Calculated properties

NaMn4O8 [No. 12] by r²SCAN+U (remark: the magnetic order is undecided) → magnetic moment 0.4 μB per atom
Sr2MgP2 [P21/c] by r²SCAN+rVV10 → atomic volume 26 Å³ per atom
La2Bi [No. 139] by r²SCAN+rVV10 → maximum magnetic moment on an individual atom 0.25 Bohr magnetons, μ_0M_s 0.11 T, magnitude of the spin polarization at the Fermi level 15 %, energy of the lowest non-ferromagnetic order relative to the ferromagnetic state 5 meV per magnetic atom
CrB3O6 [No. 43] by GGA-PBE → E_f -2.1 eV atom⁻¹
Cs4PtCrSe4 [Pmmn] by GGA-PBE → atomic volume 34 Å³ per atom
BaF2 (barium difluoride) [No. 129], compare: structure by PBEsol against the same structure → ΔE (PBEsol) with respect to the trial's reported lower-lying structure 67 meV atom⁻¹
gamma′-TiNi3 by r²SCAN → magnetic moment 0.0 μB per atom
Cu2MgO4 [No. 15], element: Li by r²SCAN → average binding energy of interstitial Li 3.47 eV atom⁻¹, V_avg for Li intercalation 3.47 V, volume expansion upon Li insertion -2.2 %, lithium uptake in atoms per formula unit 1, energy above competing phases after full Li insertion 30 meV atom⁻¹